Formula; System; Method; Remark; Core-level C 1s binding-energy shift (relative to C bonded to H and 2 C in gaseous SiPh(OMe)3, 1.39 and 1.40 Å from its heavy neighbours) [eV]; Initial-state part of the C 1s shift (relative to C bonded to H and 2 C in gaseous SiPh(OMe)3, 1.39 and 1.40 Å from its heavy neighbours) [eV]; Final-state (screening) part of the C 1s shift (relative to C bonded to H and 2 C in gaseous SiPh(OMe)3, 1.39 and 1.40 Å from its heavy neighbours) [eV]
a-SiO2 functionalized with OH at 4.1 groups/nm²; "C atom (in C8H11O2Si; bonded to H and 2 C; one of 5 alike) of the adsorbed product of the step O-H* + SiPh(OMe)3 → O-SiPh(OMe)2* + MeOH, coverage 0.69 per nm²"; r2SCAN ΔSCF on r2SCAN+rVV10 geometries; "not checked against measurements; one small patch, and a learned potential made the glass; the surface is metastable, as it has a lower form; the product may have lower forms"; -0.26; 0.35; -0.61